We ran r2SCAN+D3(BJ) on TeSe2 (P-3m1) and found that its energy relative to the P41212 phase is -116.3 meV atom⁻¹.
We ran PET-MAD-S 1.6 (machine-learned potential) on germanium diselenide (P63/mmc) (remark: doubtful: it includes the strain energy of another functional's geometry) and found that its energy relative to the P41212 phase is 366.5 meV atom⁻¹.